1. CuAlCl4 (P-42c), +1% uniaxial strain along [001], other dimensions held: PBEsol low-frequency dielectric constant 4.7
2. MgGeN2 (R-3m): PBEsol low-frequency dielectric constant 22.1
3. TiO2 (P6222), +2% biaxial strain in the (10-10) plane: PBE low-frequency dielectric constant 8.9; vs experimental value: unstrained TiO2 (rutile, P42/mnm): static permittivity = 173 (single crystal, along the principal crystal axis)
4. YScGaN$_{3}$ (#156), -2% (0001) biaxial strain: PBE low-frequency dielectric constant 49.8